Simulation summary

At the AM05 level, a (100) slab of Ga1 La2 Ni1 Si2 (space group Imm2, No. 44) (film thickness 8.3 Å) shows a WF of 2.85 eV.
Measurements on undoped Cu2ZnSnSe4 (tetragonal, I-4) find a band gap of 1.0 eV. At the HSE level, Lu substituting for Sn in kesterite Cu2ZnSnSe4 (space group I-4) (1 in 4) (remark: doubtful) shows a calculated largest E<sub>g</sub> near the Fermi energy of 0.993 eV.
At the PET-MAD-S 1.6 (machine-learned potential) level, Cd1 Ga1 Pd6 (space group P-6m2, No. 187) shows a ΔE<sub>f</sub> of -0.37 eV/atom.
According to HSE, a neutral phosphorus monovacancy (site 2 of 2) in P1 Pd2 (space group P31m, No. 157) (27-atom supercell) has a near-Fermi-level density of states (DOS, window half-width ≈ 0.4 eV) of 0.264 states/eV per atom.